Simulation summary

sapphire (Al2O3), Va_O center, charge +1, spin 1/2, about C2 symmetry, nucleus: O with 4 Al at 1.84 to 2.01 Å, 1.95 Å from the atom with the most spin, mean of 2 alike by HSE06 -> a_iso(¹⁷O) -26.4 MHz, anisotropic ¹⁷O hyperfine coupling constant b (A∥ = a + 2b) -4.37 MHz, nuclear quadrupole coupling constant of ¹⁷O 2.93 MHz, η_EFG 0.68, Voronoi spin population of the atom 0.029 electrons, local s-channel spin population (PAW-sphere projection) 0.003 electrons
tetragonal (P42/nmc) ZrO2 with Yb on 6.25% of the cation sites and compensating vacancies on 1.56% of the O sites, stress-free, one quasi-random Zr30Yb2O63 cell by r²SCAN+rVV10 -> effective coordination number of Yb 7.6, mean Yb bond length 2.292 Å, effective coordination number of Zr 6.8, mean Zr bond length 2.159 Å, effective coordination number of O 3.5, mean O bond length 2.166 Å